Computed values

Formula & Case & Theory & Remark & Adsorption energy of the reacted state relative to the gas-phase molecule (negative if exothermic) [eV] \\
\hline
atomic O adsorbed on α-quartz SiO2(0001) with 9.7 geminal silanols per nm² & coverage 0.70 per nm², reacted: O2H (with OH from the surface, on Si) & RPBE-D3//r2SCAN+rVV10 & the same calculation in r2SCAN+rVV10 missed its lab check; other products may be lower & -1.51 \\
CF2 adsorbed on Si(100)-(2×1), with one F on each dimer atom & coverage 0.85 per nm², reacted: its C on 2 Si, inserted into a surface bond, and in the surface 1 Si-Si bond opened & rev-vdW-DF2//r2SCAN+rVV10 & not checked against measurements; other products may be lower & -2.47 \\